First-principles data

Formula	Symmetry	Case	Method	Result
CaZn2In	P4/mmm	at the lattice parameters of CaAu2In	hybrid DFT (HSE06)	lowest optical phonon at the zone centre (negative if imaginary) 41.04 cm⁻¹
ZrTi2Si2	P4/mbm	-	WC	density of states within about 0.2 eV of the Fermi level 0.777 states/eV per atom